First-principles data

Task: estimate the DFT (r2SCAN) result for Sr2RuAlO6 (Fm-3m) (remark: not the ground state).
Answer: cell parameter a 7.707 angstrom

Task: estimate the DFT (PBEsol) result for a Cu_Ni center (site 2 of 3) in rhombohedral Co2Pt2Ni3 (No. 160) (16.7% Cu substitution).
Answer: cell parameter a 2.608 angstrom, unit-cell edge length c 43.30 angstrom, average nearest-neighbor distance at the 12-coordinate dopant site 2.597 angstrom and lattice volume change on a per-atom basis 0.644 %

Task: estimate the DFT (PBEsol) result for a Gd_La center in rhombohedral BaLaNO (No. 160) (1 out of 7).
Answer: cell parameter a 3.752 angstrom, unit-cell edge length c 18.81 angstrom, average nearest-neighbor distance at the 6-coordinate dopant site 2.493 angstrom and lattice volume change on a per-atom basis -1.346 %

Q: What does hybrid DFT (HSE06) give for monoclinic CsVCl6 (No. 12)?
A: The cell parameter a is 10.87 angstrom, the unit-cell edge length b is 7.376 angstrom, the unit-cell edge length c is 8.167 angstrom, the ρ is 2.456 g/cm³, the average nearest-neighbor distance is 2.427 angstrom and the conventional unit-cell parameter β is 125.0 °.

Q: What does DFT (r2SCAN) give for a Si_N center (6-fold site) in hexagonal ZnWN2 (No. 186) (25% Si substitution)?
A: The cell parameter a is 2.914 angstrom, the unit-cell edge length c is 12.85 angstrom, the average nearest-neighbor distance at the 6-coordinate dopant site is 2.601 angstrom and the lattice volume change on a per-atom basis is 11.26 %.

Task: estimate the DFT (PBEsol) result for a slab cut parallel to the (100) plane of CaCuAl (roughly 14 angstroms thick, using the ordered phase's crystallographic axes).
Answer: cell parameter a 4.282 angstrom, unit-cell edge length b 7.729 angstrom, average nearest-neighbor distance 2.631 angstrom and out-of-plane distance between the outermost atoms 13.09 angstrom

Q: What does hybrid DFT (HSE06) give for a P_N center (site 1 of 3) in orthorhombic SrMg2CrN4 (No. 31) (1 out of 16)?
A: The cell parameter a is 7.119 angstrom, the unit-cell edge length b is 5.853 angstrom, the unit-cell edge length c is 5.458 angstrom, the average distance from the dopant site to its nearest neighbor is 2.212 angstrom and the lattice volume change on a per-atom basis is 4.966 %.

Q: What does DFT (r2SCAN) give for Tl substituting for Cd (next to 4 Se) in Mg2Cd2Se3Te (Cm) (1 in 8)?
A: The cell parameter a is 14.56 angstrom, the unit-cell edge length b is 4.385 angstrom, the unit-cell edge length c is 7.552 angstrom, the average nearest-neighbor distance at the 4-coordinate dopant site is 2.894 angstrom and the lattice volume change on a per-atom basis is 1.644 %.